Compound, Space group, Method, Log moment slope with log volume, Hydrostatic bulk modulus [GPa]
Y12Fe6Bi, Im-3, r2SCAN, 0.88, 53.4
Zr4FeN2, "Cmcm, No. 63", r2SCAN, 3.00, 173
Ca4GaAl, F-43m, r2SCAN, -0.21, 30.4
VPd5Cu4, "Pmma, No. 51", r2SCAN, 1.38, 172
MnNiRuZn, P4mm, r2SCAN, 1.12, 176
Mn3FeIr12, "P4/mmm, No. 123", r2SCAN, 1.14, 290